ScInZnSe3 (space group Cmcm), -1% biaxial strain in the (010) plane by r²SCAN → energy difference ΔE with respect to the unstrained lattice 1.390 meV per atom, average of the two in-plane principal stresses (tension taken as positive) -0.903 GPa
FeBe3 (space group P4/mmm), +1.6% uniaxial strain along [110] by GGA-PBEsol (remark: not the ground state) → strain averaged over the two transverse directions -0.351 %
SrGe4O9 (space group C2) by r²SCAN+rVV10 (remark: doubtful) → harmonic mean of the directional hole effective masses 3.401 m0
PtRu3Zr2Si3 (space group Amm2) by MS-PBEl (remark: doubtful: it includes the strain energy of another functional's geometry) → formation energy -0.79 eV atom⁻¹
MgCuAgSiSe4 (space group I-4) by r²SCAN → electron effective mass 0.16 m0
Sn2Ir (space group Fm-3m) by GGA-PBEsol → electrical resistivity at 300 K 15.9 μΩ cm
Bi2Ca2O7 (space group C2/m) by GGA-PBEsol → bulk modulus K 70 GPa
Sn2CdBeSb2As2 (space group Fmm2) by r²SCAN → mean nearest-neighbor distance d_NN(Sb) 2.451 angstrom
Cu2MoMg (space group P4/mmm) by GGA-PBEsol → θ_D from elastic constants 398.4 K
NiCu2SiO4 (space group P2/m) by PET-OMat-S (machine-learned potential) → Voigt–Reuss–Hill shear modulus 70.05 GPa, aggregate Young's modulus Y (VRH) 184.7 GPa, Poisson's ratio (Voigt–Reuss–Hill average) 0.318, speed of sound (longitudinal, polycrystalline) 6.857 km/s, polycrystalline shear wave velocity 3.541 km/s, θ_D from elastic constants 542.0 K
NiPtGeSi (space group Pmm2) by HSE06 → bulk modulus K 171 GPa
Cd3HgS2Se2 (space group R3m) by AM05 → density of states N(E) averaged over approximately E_F ± 0.2 eV 0.359 states/eV per atom